* AlBeMn$_{2}$ in Fm$\bar{3}$m, cubic: r2SCAN ε$_{misfit}$ for the best simple lattice match to Ge(001) without symmetry breaking 2.8 %
* AlVMn$_{2}$ in Fm$\bar{3}$m, cubic: r2SCAN ε$_{misfit}$ for the best simple lattice match to Ge(001) without symmetry breaking 6.3 %